Simulation summary

r2SCAN meta-GGA gives a hexagonal InLaO3(10-10) slab [No. 185] (O-terminated, with LaInO, O and InLaO3 beneath) a perpendicular relaxation of the outermost oxygen atoms away from the slab's central plane of -0.06 Å.
r2SCAN meta-GGA gives a 6H-perovskite Ba3InO9Ru2(0001) slab (terminated by half a layer of In, with 3 O beneath) a perpendicular relaxation of the outermost indium atoms away from the slab's central plane of 0.27 Å.
r2SCAN meta-GGA predicts that a tetragonal As2BaZn2(103) slab (Zn-terminated, with As beneath) has a perpendicular relaxation of the outermost zinc atoms away from the slab's central plane of -0.28 Å.
r2SCAN+U gives the (201) surface of Mg4NiO5 [C2/m] (ending in half a plane of Ni over O) a perpendicular relaxation of the outermost nickel atoms away from the slab's central plane of -0.08 Å.
r2SCAN meta-GGA predicts that a rhombohedral CaO3Sn(0001) slab [No. 148] (Ca-terminated, with 3 O beneath) has a perpendicular relaxation of the outermost calcium atoms away from the slab's central plane of -0.31 Å.
r2SCAN+U gives a 2H-BaMnO3(11-20) slab [No. 194] (O-terminated, with BaMnO beneath) a perpendicular relaxation of the outermost oxygen atoms away from the slab's central plane of -0.16 Å.
r2SCAN meta-GGA gives the (20-1) surface of La2Ni5B4 [C2/m] (ending in B over La) a perpendicular relaxation of the outermost boron atoms away from the slab's central plane of -0.15 Å.
r2SCAN+rVV10 predicts that the (110) surface of Tl2CdSnTe4 [I-42m] (ending in half a plane of Tl over Te) has a perpendicular relaxation of the outermost thallium atoms away from the slab's central plane of -0.38 Å.
r2SCAN meta-GGA gives the (100) surface of V4SiSb2 [I4/mcm] (ending in half a plane of Sb over V, half a plane of Sb and V) a perpendicular relaxation of the outermost antimony atoms away from the slab's central plane of -0.02 Å.
r2SCAN+U gives a double perovskite Ba2CoO6W(111) slab (terminated by half a layer of Co, with BaO3 beneath) a perpendicular relaxation of the outermost cobalt atoms away from the slab's central plane of -0.58 Å.
r2SCAN+rVV10 gives an orthorhombic Ba2GaTe5Y(100) slab [No. 36] (Ba2GaTe5Y-terminated, with Ba2GaTe5Y beneath) a perpendicular relaxation of the outermost barium atoms away from the slab's central plane of -0.13 Å, a perpendicular relaxation of the outermost yttrium atoms away from the slab's central plane of -0.47 Å and a perpendicular relaxation of the outermost gallium atoms away from the slab's central plane of -0.58 Å.
r2SCAN meta-GGA gives an orthorhombic GaOY3(010) slab [No. 63] (terminated by half a layer of O, with Y beneath) a perpendicular relaxation of the outermost oxygen atoms away from the slab's central plane of -0.46 Å.
r2SCAN meta-GGA predicts that a monoclinic C5NbZr5(010) slab [No. 12] (C5NbZr5-terminated, with C5NbZr5 beneath) has a perpendicular relaxation of the outermost niobium atoms away from the slab's central plane of -0.26 Å and a perpendicular relaxation of the outermost carbon atoms away from the slab's central plane of -0.01 Å.
r2SCAN+rVV10 gives the (10-1) surface of Ca6Te5Se [C2/m] (ending in Ca over Ca4Te5Se) a perpendicular relaxation of the outermost calcium atoms away from the slab's central plane of -0.16 Å.
r2SCAN meta-GGA predicts that a monoclinic Ge2O6Sn(110) slab [No. 15] (O-terminated, with O and Sn beneath) has a perpendicular relaxation of the outermost oxygen atoms away from the slab's central plane of 0.17 Å.
r2SCAN meta-GGA gives a rhombohedral CHf2N(10-11) slab [No. 166] (terminated by half a layer of N, with Hf beneath) a perpendicular relaxation of the outermost nitrogen atoms away from the slab's central plane of -0.24 Å.
r2SCAN meta-GGA predicts that the (10-1) surface of Ca2AlTaO6 [P21/c] (ending in half a plane of O over half a plane of O, O, Ca2AlTa, O and 2 O) has a perpendicular relaxation of the outermost oxygen atoms away from the slab's central plane of -0.15 Å.
r2SCAN meta-GGA gives an orthorhombic InRh2Y2(011) slab [No. 71] (Y-terminated, with Rh beneath) a perpendicular relaxation of the outermost yttrium atoms away from the slab's central plane of -0.06 Å.
r2SCAN meta-GGA predicts that a hexagonal SnTi2(11-20) slab [No. 194] (SnTi2-terminated, with SnTi2 beneath) has a perpendicular relaxation of the outermost tin atoms away from the slab's central plane of 0.31 Å.
r2SCAN+rVV10 gives a rhombohedral Sb8Te3(01-15) slab [No. 166] (Sb-terminated, with Te beneath) a perpendicular relaxation of the outermost antimony atoms away from the slab's central plane of -0.30 Å.
r2SCAN meta-GGA gives the (010) surface of NaLa2OsO6 [P21/c] (ending in O over O and La) a perpendicular relaxation of the outermost oxygen atoms away from the slab's central plane of -0.33 Å.
r2SCAN+rVV10 gives a 1T-GeI2(0001) slab (I-terminated, with Ge beneath) a perpendicular relaxation of the outermost iodine atoms away from the slab's central plane of 0.00 Å.
r2SCAN meta-GGA gives the (110) surface of Bi12TiO20 [I23] (ending in half a plane of Bi over 3 O) a perpendicular relaxation of the outermost bismuth atoms away from the slab's central plane of -0.28 Å.
r2SCAN meta-GGA predicts that a cubic H2Ho(110) slab (H2Ho-terminated, with H2Ho beneath) has a perpendicular relaxation of the outermost holmium atoms away from the slab's central plane of -0.20 Å and a perpendicular relaxation of the outermost hydrogen atoms away from the slab's central plane of 0.08 Å.
r2SCAN meta-GGA predicts that an orthorhombic CdCl4Na2(110) slab [No. 55] (Na-terminated, with Cl beneath) has a perpendicular relaxation of the outermost sodium atoms away from the slab's central plane of -0.53 Å.
r2SCAN+rVV10 predicts that the (001) surface of C6H6CuN5 [Pmmn] (ending in N over 2 C, 2 N (out of N2H2), 2 H (out of N2H2), Cu, C2H4 and 2 N) has a perpendicular relaxation of the outermost nitrogen atoms away from the slab's central plane of 0.00 Å.
r2SCAN meta-GGA gives a monoclinic C5Hf6O(001) slab [No. 12] (terminated by half a layer of C2O, with 3 Hf beneath) a perpendicular relaxation of the outermost oxygen atoms away from the slab's central plane of -0.35 Å and a perpendicular relaxation of the outermost carbon atoms away from the slab's central plane of -0.28 Å.
r2SCAN meta-GGA predicts that a tetragonal Bi2GdIO4(102) slab [No. 123] (O-terminated, with O and GdBi2I beneath) has a perpendicular relaxation of the outermost oxygen atoms away from the slab's central plane of -0.32 Å.
r2SCAN meta-GGA predicts that the (01-12) surface of Ho2Zn17 [R-3m] (ending in half a plane of Zn over Ho) has a perpendicular relaxation of the outermost zinc atoms away from the slab's central plane of -0.06 Å.
r2SCAN meta-GGA gives the (10-10) surface of AgIrSbO6 [P-31c] (ending in Sb (out of IrSb) over half a plane of O, half a plane of O, Ir (out of IrSb) and Ag2O4) a perpendicular relaxation of the outermost antimony atoms away from the slab's central plane of -0.12 Å.
r2SCAN meta-GGA predicts that an orthorhombic Al8CaNi2(100) slab [No. 55] (Al-terminated, with CaNiAl3 beneath) has a perpendicular relaxation of the outermost aluminum atoms away from the slab's central plane of -0.17 Å.
r2SCAN meta-GGA gives a tetragonal AlFe3Si2(100) slab [No. 123] (terminated by half a layer of AlSi2, with 3 Fe beneath) a perpendicular relaxation of the outermost aluminum atoms away from the slab's central plane of -0.13 Å and a perpendicular relaxation of the outermost silicon atoms away from the slab's central plane of -0.26 Å.